[DFT-HSE06] Cu3SbTe4 (space group I-42m, tetragonal), (001)-plane biaxial strain: +3%, cell clamped out of plane: calculated VBM–CBM gap = 0.00 eV
[OFR2] manganese rhodium tungsten oxide MnRh2WO8 (space group Cmmm, orthorhombic), (100)-plane biaxial strain: -3.6%, cell clamped out of plane: calculated VBM–CBM gap = 0.00 eV
[DFT (LDA)] Sr-Ag compound Sr5Ag (space group P4/mmm, tetragonal), (100)-plane biaxial strain: +2%, cell clamped out of plane: calculated VBM–CBM gap = 0.00 eV
[HSE06+D3] C2Cl4N3P (space group Cmcm, orthorhombic), uniaxial [001] strain of -2%: calculated VBM–CBM gap = 4.95 eV
[GW (G0W0 from PBE)] SrAgAuSiTe3Se (space group P1, triclinic): calculated VBM–CBM gap = 1.28 eV
[DFT-HSE06] iron germanide Fe5Ge2 (space group Ibam, orthorhombic), (001) biaxial strain, ε = +1%: calculated VBM–CBM gap = 0.00 eV
[GW (G0W0 from PBE)] Mg4S2SeTe (space group P3m1, trigonal), (0001)-plane biaxial strain: +2%, cell clamped out of plane: calculated VBM–CBM gap = 2.80 eV
[DFT-HSE06] In2Ge2S7 (space group Fd-3m, cubic), at 8 GPa: calculated VBM–CBM gap = 0.00 eV
[DD-RSH-CAM] HfO3 (space group Cmcm): calculated VBM–CBM gap = 7.26 eV
[DFT-r2SCAN] PdNi6Sn4 (space group P3m1): calculated VBM–CBM gap = 0.00 eV
[B1WC] C6H4N2O (space group P21/c, monoclinic), at 1 GPa: calculated VBM–CBM gap = 3.54 eV
[MGGAC] La2ZrN2Se2 (space group I4/mmm, tetragonal): calculated VBM–CBM gap = 1.19 eV
[sX-LDA] LiAgIn2Se4 (space group Fmm2): calculated VBM–CBM gap = 1.26 eV
[DFT-PBEsol] Ti3SiB (space group Cmcm, orthorhombic): calculated VBM–CBM gap = 0.00 eV
[DFT-r2SCAN] Mg5SnS4Te2 (space group P3m1), on the lattice of Mg5ZnS4Te2: calculated VBM–CBM gap = 1.35 eV
[DFT-HSE06] Mg3Zn5S6Te2 (space group P3m1): calculated VBM–CBM gap = 1.39 eV